{"formula": "TlPm(SeO3)2", "sg": "C2/c", "xc": "r2SCAN shifted to the HSE06 gap", "long-wavelength refractive index": 1.94, "optical dielectric constant": 3.77, "optical constant n at 589 nm": 1.99, "long-wavelength Δn": 0.115, "birefringence (λ = 589 nm)": 0.125, "Abbe number (νd)": 30}
{"formula": "Ba2PtNpO6", "sg": "C2/m", "xc": "r2SCAN shifted to the HSE06 gap", "long-wavelength refractive index": 2.33, "optical dielectric constant": 5.41, "optical constant n at 589 nm": 2.54, "long-wavelength Δn": 0.254, "birefringence (λ = 589 nm)": 0.464, "direct-transition absorption onset at α = 1 × 10⁴ cm⁻¹ [eV]": 2.56}
{"formula": "Sr2MnTe3", "sg": "Pnma", "xc": "r2SCAN+rVV10 shifted to the HSE06 gap", "long-wavelength refractive index": 2.53, "optical dielectric constant": 6.39, "optical constant n at 589 nm": 2.78, "long-wavelength Δn": 0.013, "birefringence (λ = 589 nm)": 0.017, "direct-transition absorption onset at α = 1 × 10⁴ cm⁻¹ [eV]": 2.56}
{"formula": "KCaNiCl6", "sg": "C2", "xc": "r2SCAN+U+rVV10 shifted to the HSE06 gap", "long-wavelength refractive index": 1.90, "optical dielectric constant": 3.60, "optical constant n at 589 nm": 1.64, "long-wavelength Δn": 0.348, "birefringence (λ = 589 nm)": 0.176, "direct-transition absorption onset at α = 1 × 10⁴ cm⁻¹ [eV]": 1.60}
{"formula": "TaCl4F", "sg": "I-4", "xc": "r2SCAN+rVV10 shifted to the HSE06 gap", "long-wavelength refractive index": 1.88, "optical dielectric constant": 3.53, "optical constant n at 589 nm": 1.94, "long-wavelength Δn": 0.158, "birefringence (λ = 589 nm)": 0.186, "Abbe number (νd)": 18}
{"formula": "Rb3Tm2PuS6", "sg": "C2/m", "xc": "r2SCAN+rVV10 shifted to the HSE06 gap", "long-wavelength refractive index": 2.07, "optical dielectric constant": 4.27, "optical constant n at 589 nm": 2.13, "long-wavelength Δn": 0.110, "birefringence (λ = 589 nm)": 0.136, "direct-transition absorption onset at α = 1 × 10⁴ cm⁻¹ [eV]": 2.94}
{"formula": "K4Ta2S11", "sg": "P-1", "xc": "r2SCAN+rVV10 shifted to the HSE06 gap", "long-wavelength refractive index": 2.22, "optical dielectric constant": 4.95, "optical constant n at 589 nm": 2.38, "long-wavelength Δn": 0.090, "birefringence (λ = 589 nm)": 0.107, "direct-transition absorption onset at α = 1 × 10⁴ cm⁻¹ [eV]": 2.70}
{"formula": "NbI4", "sg": "Cmc21", "xc": "r2SCAN+rVV10 shifted to the HSE06 gap", "long-wavelength refractive index": 2.93, "optical dielectric constant": 8.60, "optical constant n at 589 nm": 3.85, "long-wavelength Δn": 0.074, "birefringence (λ = 589 nm)": 0.916, "direct-transition absorption onset at α = 1 × 10⁴ cm⁻¹ [eV]": 1.41}
{"formula": "Na2ZnRhF7", "sg": "Imma", "xc": "r2SCAN shifted to the HSE06 gap", "long-wavelength refractive index": 1.53, "optical dielectric constant": 2.35, "optical constant n at 589 nm": 1.55, "long-wavelength Δn": 0.037, "birefringence (λ = 589 nm)": 0.042, "Abbe number (νd)": 49}
{"formula": "RbSc2Cl6", "sg": "C2/m", "xc": "r2SCAN+rVV10 shifted to the HSE06 gap", "long-wavelength refractive index": 1.86, "optical dielectric constant": 3.46, "optical constant n at 589 nm": 1.88, "long-wavelength Δn": 0.420, "birefringence (λ = 589 nm)": 0.491, "direct-transition absorption onset at α = 1 × 10⁴ cm⁻¹ [eV]": 1.72}
{"formula": "BaGd2Sc2O7", "sg": "P4_2/mnm", "xc": "r2SCAN shifted to the HSE06 gap", "long-wavelength refractive index": 2.01, "optical dielectric constant": 4.05, "optical constant n at 589 nm": 2.05, "long-wavelength Δn": 0.000, "birefringence (λ = 589 nm)": 0.000, "Abbe number (νd)": 41}
{"formula": "Cs2VI4Br2", "sg": "P-1", "xc": "r2SCAN+U+rVV10 shifted to the HSE06 gap", "long-wavelength refractive index": 2.38, "optical dielectric constant": 5.68, "optical constant n at 589 nm": 1.94, "long-wavelength Δn": 0.264, "birefringence (λ = 589 nm)": 0.276, "direct-transition absorption onset at α = 1 × 10⁴ cm⁻¹ [eV]": 1.14}